Calculated properties

| formula | system | method | remark | result |
|---|---|---|---|---|
| α-cristobalite SiO2(101) with 4.9 F per nm² | ligand transfer F* + Si(CH3)3(OCH3) → OCH3* + SiF(CH3)3, which hands OCH3 to a top Si atom (originally bonded to 3 O and 1 F), 1.63 nm² cell | ωB97M-V//r2SCAN+rVV10 with a CCSD(T) cluster correction | r2SCAN+rVV10 missed its lab check on barriers; a higher saddle may lie on the way | activation barrier relative to the adsorbed state 1.23 eV; ΔE_TS (relative to the separated reactants) 0.76 eV; reverse activation energy from the adsorbed products 1.37 eV; maximum energy climb along the path through desorption, from any state to a later one 1.23 eV |
| clean Si(001)-(2×1) surface | reaction GeH3CH3(g) → GeH2CH3* + H* (dissociative adsorption) at facing atoms of two dimer rows (bare Si and bare Si), in-plane supercell area 2.36 nm² | RPBE//r2SCAN+rVV10 | r2SCAN+rVV10 missed its lab check on barriers; a state with two lone dangling bonds may have a lower, spin-polarized form; the saddle may be that of another motion | activation barrier relative to the adsorbed state 0.19 eV; energy of the transition state above the separated reactants 0.20 eV; barrier for the reverse reaction 1.57 eV |
| Ge(100)-(2×1), with one Br on each dimer atom | etch step (*Ge)2(*GeBr)GeBr + F(g) → (*Ge)2GeBrF + *GeBr• (F• breaking the Ge-Ge dimer bond), 1.28 nm² cell | RPBE//r2SCAN+rVV10 | r2SCAN+rVV10 missed its lab check on barriers; a barrierless path may exist; any barrier to the etchant's arrival is left out; its electronic state is in doubt; semilocal DFT tends to lower or remove radicals' barriers; the saddle covers only a later part of the step | barrier height measured from the initial state of the reaction path 0.42 eV; ΔE_TS (relative to the separated reactants) -2.21 eV |
| Si0.5Ge0.5(100)-(2×1), with one F on each dimer atom | etch step H(g) → H (on the site's neighbour Si), with the surface's Si-Si parted (the first reaction of H• near the Si-Si back bond of (*Ge)(*GeF)(*Si)SiF), near the site: one Si that starts bonded to Si at 2.35, Si at 2.36, Si at 2.37 and Ge at 2.40 Å, 1.22 nm² cell | r2SCAN+rVV10 | this method missed its lab check on barriers; another bond may react more easily; no saddle was found; one random arrangement of the alloy; semilocal DFT tends to lower or remove radicals' barriers | forward barrier from the starting geometry of the path 0.00 eV |
| β-Si3N4(0001) with 6.0 NH2 and 6.0 NH per nm² | reaction N-WF3(NH2)2* + NH3 → N-WF2(NH2)3* + HF (co-reactant's ligand exchange; following N-H* + WF6 → N-WF5* + HF and then N-WF5* + NH3 → N-WF4(NH2)* + HF and then N-WF4(NH2)* + NH3 → N-WF3(NH2)2* + HF; the grafted W is bonded to one N of the surface; one surface proton has also moved), 1.50 nm² cell | HSE06-D3(BJ)//r2SCAN+rVV10 with a ωB97M-V cluster correction | r2SCAN+rVV10 missed its lab check on barriers; a higher saddle may lie on the way; other bonds change too | energy barrier relative to the adsorbed reactants 0.97 eV; largest energy rise from any state to any later state along the reaction coordinate, including product desorption 1.76 eV |